First-principles data

HNMe2 adsorbed on bare θ-TaN(0001), ending in Ta, non-dissociative adsorption, θ = 1.12 nm⁻²
functional: rev-vdW-DF2
remark: the surface is metastable, as it has a lower form
shortest N_ads–Ta_surf bond distance: 2.34 Å